r2SCAN+rVV10 predicts that Ba2TaN3 (#15) has a largest Brillouin figure n⁷p²/ρv of 211.3 10⁻⁹ m² s/kg, a change of the mean refractive index with pressure of 6.02 10⁻³ per GPa, a largest stress-optic coefficient of 8.9 per TPa and a largest acousto-optic figure of merit for longitudinal sound of 6.00 10⁻¹⁵ s³/kg.